DFT (r2SCAN) gives Tb2Ti2O5S2 [I4/mmm] a static dielectric constant ε0 of 35.9.
DFT (r2SCAN) gives Mg2CdZnO4 [I-42m, No. 121] (at a temperature of 300 K) a 50% quantile of the κL-weighted phonon frequency distribution of 67 cm^-1 and a 90% quantile of the κL-weighted phonon frequency distribution of 239 cm^-1.
HSE06 + SOC gives negative charge carriers (e⁻) in LaBiOSe2 [P4/nmm, No. 129] a Seebeck coefficient at 300 K and a carrier concentration of 1e+18 cm⁻³ of -447 μV/K, a Seebeck coefficient at 300 K and a carrier concentration of 1e+19 cm⁻³ of -249 μV/K and a Seebeck coefficient at 300 K and a carrier concentration of 1e+20 cm⁻³ of -71 μV/K.
DFT (r2SCAN) predicts that Sc3ZrO6 [P21/m, No. 11] has a 1D u_rms(Sc) at 0 K of 0.040 angstrom, a 1D u_rms(Zr) at 0 K of 0.033 angstrom and a 1D u_rms(O) at 0 K of 0.052 angstrom.
DFT (r2SCAN) gives the Mn 2p core level of MnSe [P63mc] (reference: ferromagnetic MnP, in space group 62) a binding energy EB (E_VBM = 0) of 639.35 eV, a core-level shift of 0.65 eV, a core-level shift in the initial-state approximation of -1.39 eV and a core-hole screening contribution to the binding energy shift of 2.03 eV.
r²SCAN+U gives Cs2MnF4 [I4/mmm] (at 300 K) a lattice thermal conductivity along the a axis of 2.0 W/(m K), a phonon thermal conductivity along b of 2.0 W/(m K) and a phonon thermal conductivity parallel to c of 1.1 W/(m K).
DFT (r2SCAN) predicts that delta-Ni2Al3 [P-3m1] has a 1D u_rms(Ni) at 298 K of 0.063 angstrom and a 1D u_rms(Al) at 298 K of 0.073 angstrom.
DFT (r2SCAN) gives C40 TiSi2 [P6222] (at 300 K) a frequency ω at which the normalized cumulative κL of 100 nm grains reaches 50% of 166 cm^-1 and a frequency ω at which the normalized cumulative κL of 100 nm grains reaches 90% of 291 cm^-1.
r²SCAN+rVV10 predicts that thorium oxytelluride [P4/nmm, No. 129] has a max. phonon frequency of 532 cm^-1, a frequency of the highest longitudinal optical (LO) mode at the Γ point of 531 cm^-1, an average phonon frequency of 190 cm^-1, a Debye temp. (from avg. phonon frequency) of 365 K, a width of the widest forbidden frequency range between phonon bands of 75 cm^-1 and a zero-point vibrational energy of 35.4 meV per atom.
r²SCAN + SOC gives hole-type charge carriers in Zn2MoO4(SeO3) [P21, No. 4] (remark: The holes are so heavy that they may hop rather than move in bands, which the calculation assumes) a Seebeck coefficient at 300 K and a carrier concentration of 1e+18 cm⁻³ of 720 μV/K, a Seebeck coefficient at 300 K and a carrier concentration of 1e+19 cm⁻³ of 522 μV/K, a Seebeck coefficient at 300 K and a carrier concentration of 1e+20 cm⁻³ of 325 μV/K and a Seebeck coefficient at 300 K and a carrier concentration of 1e+21 cm⁻³ of 142 μV/K.
r²SCAN+rVV10 predicts that BaCuCrTe3 [P21/m, No. 11] (at a temperature of 600 K) has a lattice thermal conductivity of 0.92 W/(m K), a lattice contribution to thermal conductivity in the isotopically pure limit of 0.93 W/(m K), a lattice thermal conductivity at a crystallite size of 100 nm of 0.77 W/(m K), a lattice thermal diffusivity of 0.63 mm²/s, a CV per unit volume of 1.46 MJ/(m³ K) and a heat-capacity-weighted relative anharmonic linewidth (% of phonon frequency) of 6.6.
HSE06 + SOC predicts that negative charge carriers (e⁻) in HgZnSeS [R3m, No. 160] has a Seebeck coefficient at 900 K and a carrier concentration of 1e+18 cm⁻³ of -360 μV/K and a Seebeck coefficient at 900 K and a carrier concentration of 1e+19 cm⁻³ of -178 μV/K.